DFT results

## KCu2F5 (space group C2/c)
DFT (r2SCAN) results
mean electron mass: 7.50 electron masses

## AgBi5Se8 (space group F-43m)
r2SCAN+rVV10 results
energy of formation: -0.34 eV per atom

## Ag5AuTe6 (space group C2/m)
r2SCAN+rVV10 results
mean Bader basin volume (Ag): 19.5 Å³
mean Bader basin volume (Au): 21.6 Å³
mean Bader basin volume (Te): 28.7 Å³

## CaBiGaB2O7 (space group Cmm2)
DFT (r2SCAN) results
bulk modulus: 153 GPa

## CaInBi2 (space group P4/mmm)
r2SCAN+rVV10 results
absorption of a small sphere in water (400 to 700 nm): 16 μm²/μm³
absorption of a small sphere in water (700 to 1350 nm): 2.2 μm²/μm³

## Ba2B12H12 (space group Fm-3)
DFT (r2SCAN) results
field gradient Vzz (Ba): 0.00 ×10²¹ V/m²
field gradient Vzz (B): -0.57 ×10²¹ V/m²
field gradient's asymmetry (B): 0.10
quadrupole coupling size (B): 0.560 MHz
highest NQR line (B): 0.281 MHz
field gradient Vzz (H): 1.85 ×10²¹ V/m²

## Sr3Y2UN6 (space group C2/m)
r2SCAN shifted to the HSE06 gap results
refractive index at long wavelengths: 2.56
electronic permittivity: 6.55
refractive index at 589 nm: 2.84
birefringence at long wavelengths: 0.089
birefringence at 589 nm: 0.143
onset of direct absorption at 1 per μm: 2.44 eV

## Ca4YbO(BO3)3 (space group Cm)
DFT (r2SCAN) results
sizes of spin moments (with spin-orbit coupling, Yb): 0.85 μB
net spin moment (with spin-orbit coupling): 0.91 μB per formula unit